First-principles data

Calculations on Mg₂FeCoGe₂ (Ibam, orthorhombic) with r2SCAN + spin-orbit coupling yield an orbital moment μ_L of Fe for spins parallel to the c axis of 0.058 μ_B and a m_L(Fe) with spins along the a direction of 0.064 μ_B. Calculations on MgCoFeO₄ (P4₁22, tetragonal) with r2SCAN+U yield a maximum integrated spin magnetization within an atomic sphere of 4.02 μ_B and an energy of the most stable non-altermagnetic spin configuration with respect to the most stable altermagnetic one of -9.6 meV per magnetic atom. With DFT-r2SCAN, we obtain for CaAgP (P6̄2m, hexagonal) an EFG asymmetry (Ag) of 0.11. Calculations on a vacant niobium site in InNbO₄ (C2/m, monoclinic) (in the growth that favours it most) with r2SCAN with HSE06 band edges yield a formation energy with the Fermi level at midgap of 6.43 eV. Calculations on LiAgHg₂Br₆ (R3̄, rhombohedral) with r2SCAN+rVV10 yield a V_zz(Ag) of 0.00 ×10²¹ V/m², a V_zz(Hg) of 49.7 ×10²¹ V/m², an EFG asymmetry (Hg) of 0.00, a Hg NQCC (absolute value) of 465 MHz and a position of the highest-frequency peak in the mercury NQR spectrum of 232 MHz. With r2SCAN with HSE06 band edges, we obtain for substitutional tungsten on the antimony site in Sr₃Al₃Ge₂SbO₁₄ (P321, trigonal) a transition level ε(1+/0) measured from the VBM of 4.21 eV, a donor ionization energy (1+/0) of 1.26 eV and a transition level ε(0/1−) measured down from the CBM of 0.28 eV. Calculations on MnNi2Pd6 (C2/m) with r2SCAN + spin-orbit coupling yield a magnetocrystalline anisotropy coefficient of 0.17 MJ/m³, a magnetocrystalline anisotropy energy of 0.044 meV per magnetic atom, an anisotropy field of 0.58 T, a magnetic hardness parameter √(K/(μ₀M_s²)) of 0.64 and an upper bound on (BH)_max of 102 kJ/m³. With DFT-r2SCAN, we obtain for substitutional copper on the indium site in InGaZnO₄ glass (mean over sites, Fermi level at the valence band's top, against fcc Cu and tetragonal In) (remark: the same calculation in HSE06 failed its lab check; a learned potential made the glass) a formation energy of the 0 charge state of 3.30 eV, a formation energy of the -1 charge state of 4.12 eV and a formation energy of the -2 charge state of 6.65 eV. Calculations on Sr3ZnPtO6 (R-3c) with DFT-r2SCAN yield an orientation-averaged linear CTE (100 K) of 8.3 10⁻⁶/K, an orientation-averaged linear CTE (200 K) of 12.2 10⁻⁶/K, an orientation-averaged linear CTE (300 K) of 13.6 10⁻⁶/K, an orientation-averaged linear CTE (400 K) of 14.3 10⁻⁶/K, an orientation-averaged linear CTE (500 K) of 14.7 10⁻⁶/K and an orientation-averaged linear CTE (700 K) of 15.0 10⁻⁶/K. With PBE+D3, we obtain for LaAuSb₂ (P4/nmm, tetragonal) an elastic tensor component C11 of 121 GPa, an elastic tensor component C12 of 54.0 GPa, an elastic tensor component C13 of 58.0 GPa, an elastic tensor component C33 of 90.2 GPa and an elastic tensor component C66 of 47.1 GPa. With HSE06 with a spin-orbit shift, we obtain for HfSe₂/PbI₂ bilayer a computed energy gap of PbI₂ of 2.450 eV and a computed energy gap of HfSe₂ of 1.132 eV. Calculations on CaB₂O₄ (Pbcn, orthorhombic) (at 300 K) with DFT-r2SCAN yield a frequency at which the normalised accumulated lattice thermal conductivity reaches 50% of 180 1/cm. With DFT-r2SCAN, we obtain for Li₄MgPt₂Zn (P4̄m2, tetragonal) a V_zz(Pt) of 5.68 ×10²¹ V/m² and an EFG asymmetry (Pt) of 0.53. With DFT-r2SCAN, we obtain for Na₄LiOsO₆ (C2/m, monoclinic) a V_zz(Os) of 9.87 ×10²¹ V/m² and an EFG asymmetry (Os) of 0.57. With HSE06 + spin-orbit coupling, we obtain for holes in Li8Pb3 (R-3m) a peak τ-scaled power factor σS²/τ at 300 K of 0.21 ×10¹⁰ W/(m K² s) and a peak τ-scaled power factor σS²/τ at 600 K of 0.40 ×10¹⁰ W/(m K² s). Calculations on WSeS (P3̄m1, trigonal) with HSE06 + spin-orbit coupling yield an intrinsic carrier density at 600 K of 2.4e+14 per cm³. With r2SCAN + spin-orbit coupling, we obtain for Zr₅NbFe₄ (P4/mmm, tetragonal) a magnetocrystalline anisotropy coefficient of -0.033 MJ/m³ and a magnetocrystalline anisotropy energy of -0.0089 meV per magnetic atom. With r2SCAN+U, we obtain for Y2Co(SO4)2(TeO3)2 (P-1) (at 300 K) a frequency at which the normalised accumulated lattice thermal conductivity reaches 90% of 188 1/cm. Calculations on a film of BeO(101̄0) on BiOF(001) with r2SCAN+rVV10 with HSE06 band edges (remark: this method missed its lab check) yield a VBM of BeO relative to BiOF of 0.28 eV and a CBM of BeO relative to BiOF of 5.78 eV. With r2SCAN + spin-orbit coupling, we obtain for BaMnAgP (P4/nmm, tetragonal) a magnetocrystalline anisotropy coefficient of 0.13 MJ/m³ and a magnetocrystalline anisotropy energy of 0.079 meV per magnetic atom. With DFT-r2SCAN, we obtain for Ir-193 Moessbauer spectrometry of La₃Ir₂Ga₉ (Immm, orthorhombic) a quadrupole splitting (QS) at the Ir site of -1.49 mm/s, a V_zz(Ir) of -9.46 ×10²¹ V/m² and an EFG asymmetry (Ir) of 0.38. With r2SCAN with HSE06 band edges, we obtain for substitutional carbon on the oxygen site in Ca₂B₆O₁₁ (P2₁/c, monoclinic) (site 4e at 0.11 0.64 0.03) (remark: further charges may be stable) a transition level ε(4+/2+) measured from the VBM of 0.87 eV and a transition level ε(4+/2+) measured down from the CBM of 6.65 eV. With r2SCAN+rVV10, we obtain for Ba₄PdN (C2/m, monoclinic) a net spin moment of 0.00 μ_B/atom. With GW (G0W0 from r2SCAN), we obtain for Cu₂InAlS₄ (I4̄, tetragonal) a computed energy gap of 2.06 eV. Calculations on Ca₂VO₃ (P3̄m1, trigonal) with DFT-r2SCAN yield a paramagnetic Curie temperature θ_p of -649 K. Calculations on Cs₄USe₅ (I4, tetragonal) with r2SCAN+rVV10 yield a Cs RMS displacement per axis at 298 K of 0.172 Å, a U RMS displacement per axis at 298 K of 0.141 Å and a Se RMS displacement per axis at 298 K of 0.162 Å. Calculations on Ni₂Rh (Immm, orthorhombic) with r2SCAN + spin-orbit coupling yield a Rh orbital moment for magnetization along the b axis of 0.063 μ_B and an orbital moment μ_L of Rh for spins parallel to the c axis of 0.059 μ_B. Calculations on PbI₂/In2Se3-down bilayer with HSE06 with a spin-orbit shift yield a computed energy gap of In₂Se₃-down of 1.504 eV and a computed energy gap of PbI₂ of 2.450 eV. Calculations on Ir-193 Moessbauer spectrometry of ScCoIrGa (F4̄3m, cubic) with DFT-r2SCAN yield a quadrupole splitting (QS) at the Ir site of -0.20 mm/s, a V_zz(Ir) of -1.28 ×10²¹ V/m² and an EFG asymmetry (Ir) of 0.00. With HSE06 + spin-orbit coupling, we obtain for electron transport in W₃MoSe₄S₄ (P3m1, trigonal) a peak τ-scaled power factor σS²/τ at 300 K of 8.7 ×10¹⁰ W/(m K² s), a peak τ-scaled power factor σS²/τ at 600 K of 18 ×10¹⁰ W/(m K² s) and a peak τ-scaled power factor σS²/τ at 900 K of 35 ×10¹⁰ W/(m K² s). With DFT-r2SCAN, we obtain for NiAuGa (C2/m, monoclinic) a V_zz(Au) of -18.1 ×10²¹ V/m² and an EFG asymmetry (Au) of 0.35. With r2SCAN + spin-orbit coupling, we obtain for Sc₃MnAl₃Sn₂ (P6̄2m, hexagonal) an orbital moment μ_L of Mn for spins parallel to the c axis of 0.010 μ_B and a m_L(Mn) with spins along the a direction of 0.018 μ_B.